{"formula": "F_O in amorphous In-Ga-Zn-O (In:Ga:Zn = 5:1:3)", "case": "at an O site originally bonded to In at 2.07 Å, Zn at 2.15 Å, In at 2.23 Å, In at 2.34 Å, Fermi level at the conduction band minimum, against ½F2 and ½O2", "xc": "r2SCAN", "remark": "a learned potential made the glass; not checked against measurements; one site in one model; may include the glass's own relaxation", "formation energy (charge +1) [eV]": -1.92}
{"formula": "F occupying the oxygen site in underdense a-InGaZnO4 (ρ = 5.53 g cm⁻³)", "case": "threefold O site in the pristine host with Zn at 1.96 Å and In at 2.05 and 2.07 Å, E_F = E_C, ½F2 and ½O2 as references", "xc": "HISS", "remark": "a learned potential made the glass; not checked against measurements; one site in one model; the ion has left its site, so it's more like an interstitial near a neutral vacancy", "formation energy (charge -1) [eV]": -1.03}
{"formula": "CH3C(CH)OH adsorbed on Rh(211)", "xc": "optB88-vdW//rev-vdW-DF2", "remark": "the same calculation in rev-vdW-DF2 missed its lab check", "formation energy (against CH4(g), H2O(g) and H2(g)) [eV]": 2.05}
{"formula": "Pt(cyclo[CCHCHCHCH])(CH3)3 adsorbed on Si-terminated PtSi(011) (axes b < a < c)", "xc": "optB88-vdW//rev-vdW-DF2", "remark": "the same calculation in rev-vdW-DF2 missed its lab check", "formation energy (against Pt(s), CH4(g) and H2(g)) [eV]": 7.41}